Calculated properties

r2SCAN gives Fr2AmO3 (space group Cmc21) a net magnetic moment μ of 0.83 μ_B/atom. r²SCAN+U gives monoclinic Tl5Ce2Br12 (space group C2/m) a net magnetic moment μ of 0.16 μ_B/atom.